Simulation summary

Calculations on wurtzite boron monophosphide with WC yield a conduction-band effective mass of 0.34 m_e. Experiment gives BP (zincblende, F-43m) an electron mass of 0.67 m_e (300 K). With rev-vdW-DF2, we obtain for orthorhombic GaB₃N₃P [Pmm2, no. 25] (at 4 GPa) (remark: doubtful) a conduction-band effective mass of 0.52 m_e. With PW91, we obtain for monoclinic barium lanthanum niobium oxide Ba₂LaNbO₆ [C2/m, no. 12] (-2.4% biaxial strain in the (001) plane) a conduction-band effective mass of 0.81 m_e. Calculations on an atomically thin sheet of germanium(II) sulfide (-2.4% biaxial strain in its plane) with LDA (remark: doubtful) yield a conduction-band effective mass of 0.33 m_e.